| Formula | System | Theory | Remark | Result |
|---|---|---|---|---|
| the gas-phase dissociative ionization e⁻ + Mo(CO)(PMe3) → Mo(PMe3) + CO⁺ + 2 e⁻ | - | PBE0-D3(BJ)//ωB97X-D3(BJ) | not checked against measurements; a ground state's spin is unsure | thermochemical threshold energy at 0 K 15.72 eV |
| ZnMe2 adsorbed on bare Si(100), with buckled dimers (p(2×2)) | coverage 0.85 per nm², reacted: split into ZnCH3 (on Si) and CH3 (on Si), 1 Zn-C bond opened | HSE06-D3//r2SCAN+rVV10 | the same calculation in r2SCAN+rVV10 missed its lab check | reactive adsorption energy from the gas (negative if exothermic) -2.92 eV |
| interstitial Pb in a-SiCN:H with 39 at.% H | net charge +2, Fermi energy at midgap, cell average over ground-state sites | r2SCAN | not checked against measurements; the glass is a bond-switching model; the glass settled further in some cells | solution energy (against bulk Pb) 3.38 eV; solution energy (against a free Pb atom) 0.56 eV |
| gaseous Ir(thd)(CO) | name: carbonyl(2,2,6,6-tetramethyl-3,5-heptanedionato)iridium | ωB97M-V//ωB97X-D3(BJ) | - | Ir 5d share of the extra electron's orbital in the relaxed anion 59 %; Ir 6s share of the extra electron's orbital in the relaxed anion 34 %; root-mean-square radius of the extra electron's orbital in the relaxed anion 1.5 Å |